freestanding (110)-oriented HfO₂ thin film 4 cation layers thick, cut from the ferroelectric orthorhombic Pca2_1 phase, bulk polarization along c, pristine surfaces / r²SCAN+rVV10 (remark: not checked against measurements) / surface stress along the 5.04 Å cell edge (tensile positive): -3.07 N/m / in-plane surface stress normal to the 5.04 Å lattice vector (positive = tensile): 0.95 N/m / absolute off-diagonal component of the surface stress tensor, with one axis along the 5.04 Å cell edge: 0.01 N/m
a free-standing (001) film of 6 cation layers cut from polar orthorhombic (Pca21) Hf0.5Zr0.5O2, polar axis c, Hf and Zr in alternate planes, 1×2 cell, with 2 × (OH⁻ added on the positive face and H⁺ added on the negative face) per 53 Å² cell / r²SCAN+rVV10 (remark: not checked against measurements) / surface stress along the 5.04 Å cell edge (tensile positive): 1.51 N/m / in-plane surface stress normal to the 5.04 Å lattice vector (positive = tensile): 1.01 N/m / absolute off-diagonal component of the surface stress tensor, with one axis along the 5.04 Å cell edge: 0.64 N/m